{"compound": "Mg4Sn3GeAs8", "space_group": "P1", "method": "DFT (PBEsol)", "calculated smallest direct gap [eV]": 0.601}
{"compound": "C9H11ClN2O", "space_group": "P-1", "system": "at p = 1.5 GPa", "method": "HSE06+D3", "calculated smallest direct gap [eV]": 3.631}
{"compound": "InSH", "space_group": "Pm", "method": "r2SCAN+D3(BJ)", "calculated smallest direct gap [eV]": 2.168}
{"compound": "ZrSnPtSe6 (zirconium tin platinum selenide)", "space_group": "R3", "system": "at p = 1 GPa", "method": "HSE06+D3(BJ)", "calculated smallest direct gap [eV]": 1.628}
{"compound": "Ag2HgSnSTe3", "space_group": "Cc", "method": "HSE06 hybrid DFT", "calculated smallest direct gap [eV]": 0.342}
{"compound": "Hf2SnS5Se", "space_group": "P3m1", "system": "under biaxial strain of -3% in the (0001) plane", "method": "DFT-LDA", "remark": "doubtful: the gap is so narrow that the bands may be crossed or inverted", "calculated smallest direct gap [eV]": 1.200}
{"compound": "WSn2S4Se2", "space_group": "P-6m2", "method": "HSE06+D3(BJ)", "calculated smallest direct gap [eV]": 1.287}
{"compound": "InAl4PSb4", "space_group": "I-4", "system": "at p = 1 GPa", "method": "DFT (PBEsol)", "calculated smallest direct gap [eV]": 1.419}
{"compound": "Zr2SnS6 (zirconium tin sulfide)", "space_group": "P-3m1", "system": "-3.6% biaxial strain in (0001), no Poisson relaxation", "method": "r2SCAN meta-GGA", "calculated smallest direct gap [eV]": 1.663}
{"compound": "Ba6SnO8 (barium tin oxide)", "space_group": "Fm-3m", "system": "under biaxial strain of -1.5% in the (001) plane", "method": "HSE06 hybrid DFT", "calculated smallest direct gap [eV]": 2.866, "mean in-plane stress, positive in tension [GPa]": -2.392}
{"compound": "GeBr4", "space_group": "C2/c", "method": "r2SCAN+D3(BJ)", "calculated smallest direct gap [eV]": 3.436}
{"compound": "Ga4Al4Te3SeS4", "space_group": "P3m1", "system": "-4.5% axial strain along [11-20] at fixed cross-section", "method": "PBEsol+D3(BJ)", "calculated smallest direct gap [eV]": 0.291}